Simulation summary

Q: What does a mean-field microkinetic model on rev-vdW-DF2 (worse than guessing on published processes) give for thermal ALD of NiSi on Ni/Si-terminated NiSi(010) (axes b < a < c) from Ni(CO)4, then Si2Cl6, then H2 (doses: 10 Pa for 2 s then 100 Pa for 10 s then 100 Pa for 10 s, with 5 s purges) (remark: this model missed its lab check; growth from the precursor alone may be false; the model has no sink for the precursor's carbon, so any that stays limits growth; saturation is unsure, as dense layers rebuild the surface; unlimited, CVD-like growth from an endless supply of gas, off the film's composition, with solid C favoured)?
A: The net Ni growth per cycle (200 °C) is 150 atoms/nm², the net Si growth per cycle (200 °C) is 0.00 atoms/nm², the net Ni growth per cycle (300 °C) is 1600 atoms/nm², the net Si growth per cycle (300 °C) is 0.014 atoms/nm², the net Ni growth per cycle (400 °C) is 14000 atoms/nm² and the net Si growth per cycle (400 °C) is 0.58 atoms/nm².

Q: What does HSE06-D3//r²SCAN+rVV10 give for W(CO)6 adsorbed on fluorinated anatase TiO2(101), with 5.2 terminal F and 5.2 bridging F per nm² (coverage 0.86 per nm², intact) (remark: not checked against measurements; the gap nearly closes, so it's sensitive to the cell and method)?
A: The adsorption energy (negative if bound) is -0.62 eV.

Task: estimate the r²SCAN on HSE06 geometries result for a lutetium–copper defect pair (Lu_Hf–Cu_i) in monoclinic hafnium(IV) oxide (space group P2_1/c, no. 14) (charge -1, spin 1/2, about C1 symmetry, nucleus: Hf with 7 O at 2.07 to 2.28 Å and 1 Cu at 2.69 Å, 2.69 Å from the atom with the most spin) (remark: this charge is never the stable one).
Answer: net spin on the atom (in its Voronoi cell) 0.091 electrons

Q: What does r2SCAN give for an O atom (bonded to 3 In and 1 Zn; 2.78 Å from the defect) at an O vacancy holding one H (charge +1; as H on metal; the missing O was bonded to 2 In and 2 Zn; nearest metals Zn at 2.0 Å, In at 2.2 Å, Zn at 2.3 Å, In at 2.4 Å and In at 2.8 Å) in a-In-Zn-O (cation ratio In:Zn = 1:5) (remark: not checked against measurements; a learned potential made the glass; without the cell's charged background, about 0.2 eV higher per unit of positive charge; with the core hole its sign may differ)?
A: The initial-state O 1s binding-energy shift (relative to its element's mean in the defect-free film) is 0.27 eV and the initial-state O 1s binding-energy shift (relative to the same atom without the defect) is 0.35 eV.

Q: What does r2SCAN give for a carbon–carbon defect pair (C_Si–C_Si) in beta-trisilicon tetranitride (spin state with total moment 1 μB for defect charge -1 and 0 μB for defect charge -2, metastable form of the defect at charge -2) (remark: one charge is never the lowest (negative U); such energies were too low in their lab check)?
A: The vertical emission energy if radiative (electron capture at charge -1) is 0.37 eV, the vertical photoionization energy (electron release from charge -2) is 2.05 eV, the vertical emission energy if radiative (hole capture at charge -2) is 2.94 eV and the vertical photoionization energy (hole release from charge -1) is 4.62 eV.

Q: What does r²SCAN+rVV10 give for one Ar atom in amorphous Zr2Al2O7 (at one cell's lowest site, centred 2.15 Å from the nearest atom of the undisturbed glass, closest contact Ar to O 2.60 Å, at rest) (remark: a learned potential made the glass)?
A: The harmonic wavenumber of the guest with the glass held still (highest mode) is 210 cm-1, the harmonic wavenumber of the guest with the glass held still (2nd highest mode) is 180 cm-1 and the harmonic wavenumber of the guest with the glass held still (3rd highest mode) is 170 cm-1.

Task: estimate the result of a mean-field microkinetic model on rev-vdW-DF2 (worse than guessing on published processes) for thermal ALD of Pt on Pt(111) from Pt(acac)2, then O2, then NH3 (doses: 10 Pa for 2 s then 100 Pa for 10 s then 100 Pa for 10 s, with 5 s purges, acac: acetylacetonate) (remark: this model missed its lab check; the model has no sink for the precursor's carbon, so any that stays limits growth; self-limited growth).
Answer: net Pt growth per cycle (300 °C) 1.8 atoms/nm² and net Pt growth per cycle (400 °C) 1.6 atoms/nm²

Q: What does RPBE//r²SCAN+rVV10 give for the etch step *Ga + *SbH2 + HF(g) → *Ga-F + SbH3(g) (HF turning SbH2 into SbH3; once the site has reacted with 2 HF) on clean GaSb(110) (periodic surface cell, 1.58 nm² in area) (remark: not checked against measurements; a higher saddle may lie on the way; the reference surface relaxed to a lower form)?
A: The activation barrier (from the adsorbed state) is 1.03 eV, the transition-state energy (relative to the separated reactants) is 0.79 eV and the reverse barrier (from the adsorbed products) is 0.16 eV.